Calculations on a bismuth-for-selenium substitution in Cd3Se2Te (Imm2, no. 44) (substituted fraction x = 1/10) with HSE06 yield a calculated largest energy gap near the Fermi level of 0.773 eV and a calculated electronic gap between occupied and empty levels of 0.000 eV.
Calculations on a (10-10) slab of Ni3MnMg2 (P6_3/mmc, no. 194) (d_slab = 4.2 Å) with r²SCAN yield a surface energy γ of 1.6 J m-2.
With PBEsol, we obtain for GaCdAgTeSe2 (Cc, no. 9) an average DOS within approximately ±0.4 eV of the Fermi level of 0.074 states/eV per atom and an alloy formation enthalpy from the Cc parent compounds AgCdGaTe3 and AgCdGaSe3 of 12.29 meV atom⁻¹.
Calculations on an ultrathin sheet of SbSeCl (R-3m, no. 166) (1L) with rVV10 (remark: doubtful) yield an electron affinity (EA) of 5.6 eV.
With HSE06, we obtain for SrSeO4 (Cmcm, no. 63) a heat of formation of -1.7 eV per atom. Measurements on SrSeO4 (P21/c) find a formation enthalpy of -1143 kJ/mol (298 K).
With PBEsol, we obtain for the (110) surface of Ti2FeIr (P4/mmm) (4.2 Å film) an average DOS within approximately ±0.2 eV of the Fermi level of 0.861 states/eV per atom and a maximum local spin moment of 0.000 μ_B.
With r²SCAN, we obtain for a neutral vacant lanthanum site in Pd4Pt2La2B (I4/mmm, no. 139) (36-atom host supercell, chemical potentials taken from the elemental phases) a ΔEf of 3.4 eV.
Calculations on a neutral strontium self-interstitial in Pd5PtSr4P6 (Immm, no. 71) (32-atom simulation cell) with r²SCAN yield a largest atomic shift in the host crystal of 1.770 Å.